## Al3Co (P4/mmm), uniaxial [100] strain of +1.2%
RPBE results
DOS near EF (about ±0.2 eV): 0.480 states/eV per atom
Fermi-surface average of vF: 5.571 10⁵ m/s
energy relative to the unstrained structure: 1.234 meV per atom
σ (uniaxial, tension positive): 1.942 GPa

## ScBN2 (P-6m2)
vdW-DF-cx results
DOS near EF (about ±0.2 eV): 0.423 states/eV per atom

## Zn5Ga (P-6m2), -4.5% uniaxial strain along [1-100]
GGA-PBEsol results
remark: doubtful: the k-mesh, or the interpolation on it, may be too coarse
DOS near EF (about ±0.2 eV): 0.248 states/eV per atom

## GaSb (Pm-3m), lattice fixed to that of InSb
GGA-PBEsol results
DOS near EF (about ±0.2 eV): 0.604 states/eV per atom

## Hf2CB (R-3m), on the lattice of Hf2CN
r²SCAN results
DOS near EF (about ±0.2 eV): 0.356 states/eV per atom
Fermi-surface average of vF: 6.685 10⁵ m/s

## HfZrTiN3 (P3m1), +2.4% uniaxial strain along [11-20]
r²SCAN results
DOS near EF (about ±0.2 eV): 0.338 states/eV per atom

## WNbSi4 (C2/m)
GGA-PBE results
DOS near EF (about ±0.2 eV): 0.264 states/eV per atom

## PtCo4Ge (P-6m2)
LDA results
DOS near EF (about ±0.2 eV): 1.308 states/eV per atom
electron spin polarization in an energy window around EF: -48.80 %
largest single-site spin moment (m_max): 1.465 Bohr magnetons

## MgSrH4 (P4/mmm)
GGA-PBE results
DOS near EF (about ±0.2 eV): 0.052 states/eV per atom

## RuSi2 (Fm-3m)
SCAN results
DOS near EF (about ±0.2 eV): 0.725 states/eV per atom
Fermi-surface average of vF: 5.850 10⁵ m/s

## ZrTi3Si4 (Pmmm)
GGA-PBE results
DOS near EF (about ±0.2 eV): 0.589 states/eV per atom

## Cu2FCl (P4/mmm), at a pressure of 4 GPa
AM05 results
remark: doubtful
DOS near EF (about ±0.2 eV): 0.035 states/eV per atom